Task: estimate the r2SCAN meta-GGA result for a Ga atom (bonded to 5 O; 3.80 Å from the defect) at interstitial H (charge -1; as H on metal; nearest metals Zn at 1.6 Å, Ga at 1.7 Å, Zn at 3.0 Å, Zn at 3.2 Å and Ga at 3.3 Å) in am-InGaZnO4 (remark: such values missed their lab check; a learned potential made the glass; usually not the lowest form at this charge).
Answer: ⁷¹Ga quadrupolar coupling constant C_Q 8.0 MHz and asymmetry parameter of the nuclear quadrupole interaction 0.22

Q: What does HSE06-D3(BJ)//r²SCAN+rVV10 give for the etch step (*O)2Si(CH3)2 + HF(g) + H2O(g) → (*O)2SiF(CH3) + CH4(g) + H2O(g) (HF replacing CH3, with H2O as the proton's relay) on a-SiO2 (4.1 Si-CH3/nm²) (site: Si, initial bonds: O 1.64 Å, O 1.65 Å, C 1.84 Å, C 1.85 Å, bond broken: 1.85 Å, cell area: 1.45 nm²) (remark: not checked against measurements; may include the release of crowding strain; one patch of a glass that a learned potential made; one site of one small amorphous model)?
A: The reaction energy from separated reactants to separated products is -1.50 eV and the energy change on forming the adsorbed products from the separated reactants is -1.99 eV.

Task: estimate the r²SCAN with HSE06 band edges + a polaron self-interaction correction result for the Cd_Zr defect in monoclinic ZrO2 (P21/c, No. 14) (remark: a charge may not be stable; such peaks were too low in GaN).
Answer: luminescence peak if a centre of charge -1 captures an electron radiatively 3.02 eV

Q: What does DFT (PBEsol) give for Bi5 supported on H-capped Si(111), with a single H atom per top-layer Si atom (adsorption only, no surface reaction) (remark: the same calculation in r2SCAN+rVV10 missed its lab check)?
A: The energy of the heaped or upright form less the flat-lying form is -1.14 eV.

Q: What does scalar-relativistic r²SCAN give for an isolated pair of neutral Sn and Hf atoms (lowest electronic state found, classical scattering by the repulsive part of the potential, by centre-of-mass energy) (remark: not checked against measurements)?
A: The momentum-transport cross section for collisions at 100 eV is 5.53 Å², the momentum-transport cross section for collisions at 300 eV is 3.54 Å², the momentum-transport cross section for collisions at 1000 eV is 2.03 Å² and the momentum-transport cross section for collisions at 3000 eV is 1.14 Å².

Q: What does r2SCAN meta-GGA give for AlN:Gd (16.7 cat%), layered hexagonal structure with the layers fixed flat (+2% biaxial strain relative to the wurtzite phase's (0001) plane, one Al40Gd8N48 SQS cell) (remark: not checked against measurements)?
A: The relative energy with respect to the wurtzite film is 315.4 meV per formula unit.

Task: estimate the ωB97M-V/C-PCM//B3LYP-D4 result for the reaction H2O + SnH3(GeH3) → GeH3(OH) + SnH4 in aqueous solution (undissociated solutes at 1 mol L⁻¹ in pure water, no explicit solvent molecules) (remark: checked against only a few measurements).
Answer: reaction free energy at 25 °C 17.3 kJ mol⁻¹

Task: estimate the PBEsol ΔSCF on HSE06 geometries result for a Si atom (bonded to 3 Si at 2.31 to 2.40 Å; 0.0 Å from the defect's centre; 0.7 Å into the Si from the interface) at a Si dangling bond (backed by three Si, a centre of the Pb family) (charge -1; 0.7 Å into the Si from the interface) in a stack of SiO2 on Si(001) under 1.5% biaxial tension (remark: atoms' shifts narrowly missed their lab check; one small model of the interface; the frozen core made Si's shifts 12% too large in test molecules).
Answer: Si 2p core-level shift (CLS) referenced to the same atom in the defect-free cell -1.33 eV, initial-state term of ΔEB(Si 2p) relative to the same atom in the defect-free model -1.09 eV and Si 2p ΔBE, final-state part (with defect minus without, same atom) -0.24 eV

Task: estimate the r²SCAN+SOC result for Mo3CoB3 (Cmcm, No. 63) (structure optimized with r2SCAN, axes chosen so that c > b > a).
Answer: product of bulk resistivity and electron mean free path for current along a, with constant mean free path 15.1 ×10⁻¹⁶ Ω m², resistivity–mean free path product for transport along b, constant-λ approximation 22.5 ×10⁻¹⁶ Ω m², c-axis ρ₀λ figure of merit in the constant-mean-free-path approximation 14.2 ×10⁻¹⁶ Ω m² and product of bulk resistivity and electron mean free path ρ0λ (constant λ, conductivity averaged over directions) 16.5 ×10⁻¹⁶ Ω m²

Task: estimate the DD-r²SCAN result for interstitial F in wurtzite GaN (P63mc) (net spin 1 μB at charge 0 and 0 μB at charge -1) (remark: one charge is never the lowest (negative U); such values missed their lab check).
Answer: vertical emission energy for radiative capture of an electron by the defect in charge state 0 0.74 eV and vertical photoionization energy for hole emission from charge state 0 2.96 eV

Task: estimate the ωB97M-V/SMD//B3LYP-D4 with 12 explicit outer waters plus a DLPNO-CCSD(T) correction found without them result for the 2-electron reduction of [SnCl3(H2O)3]⁺ to [SnCl3]⁻ and 3 H2O in aqueous solution (remark: the method's mean absolute error on like measurements is 0.09 V).
Answer: E°_red (vs. SHE) 0.03 V

Q: What does TASK give for O vacancy near the amorphous ZrO2/amorphous Al2O3 interface (4.2 Å from interface 2 in a-Al2O3, coordinated by 3 Al) (remark: one site in one model; a metastable level in HSE06; includes a wider rearrangement of the stack; a lower structure may be missing; the same calculation in HSE06 missed its lab check)?
A: The (+2/+1) charge transition level above the a-ZrO2 VBM is 4.58 eV.

Task: estimate the r²SCAN (VASP) result for Si_Al at the ISF on the (111) plane in AlN (F-43m, No. 216) (+1 charge state, referenced to the corresponding bulk site on the energetically favored side of the polar fault) (remark: not checked against measurements; uncertain by about 0.02 eV from the potential step across the fault).
Answer: site energy ΔE in a hexagonal (h) stacking environment, 0.3 Å from the centre of the planar defect towards the cation-terminated face 0.264 eV, site energy at 2.2 Å from the fault center toward the anion face (hexagonal stacking) 0.454 eV, E_seg (cubic stacking, 2.8 Å from the fault midplane toward the cation face) 0.058 eV, relative energy of the site in a cubic-stacked layer 4.7 Å from the fault centre towards the anion-terminated face 0.508 eV and relative energy of the site in a cubic-stacked layer 12.3 Å from the fault centre towards the anion-terminated face 0.514 eV

Q: What does HSE06 on r²SCAN geometries give for a Ga atom (bonded to 4 O at 1.84 to 1.85 Å) in amorphous In-Ga-Zn-O (In:Ga:Zn = 2:2:1) (defect-free, melt-quenched sample 4) (remark: such values missed their lab check; a learned potential made the glass)?
A: The ⁷¹Ga quadrupolar coupling constant C_Q is -13.3 MHz.

Q: What does r²SCAN+rVV10 give for a Pca2_1 Hf0.5Zr0.5O2 (111) slab in vacuum (5 cation layers) (polar axis: c, ordering: alternate Hf and Zr planes, adsorbate loading per face: 4 H2O per 45 Å²) (remark: not checked against measurements; includes the effect of the field from its faces' net charge)?
A: The excess stress per surface in the direction of the 7.14 Å cell edge (positive values tensile) is -0.93 N/m, the excess stress per surface transverse to the 7.14 Å cell edge (positive values tensile) is -0.42 N/m and the absolute in-plane excess shear stress per surface parallel to the 7.14 Å cell edge is 0.34 N/m.

Q: What does PBE0-D3(BJ) give for the gas-phase reaction Si(allyl)(NMe2)3 → Si(NMe2)3 + allyl?
A: The minimum Si-C distance to the leaving ligand in the reactant is 1.890 Å, the longest Si-C bond length to the leaving ligand in the reactant is 3.761 Å, the overall Wiberg-Mayer bond order between the leaving ligand and the rest of the complex is 0.81, the relaxed force constant of the cleaved bond, before cleavage is 256 N/m, the QTAIM charge of the leaving ligand in the reactant is -0.72 e and the De (frozen fragment geometries) is 386 kJ mol⁻¹.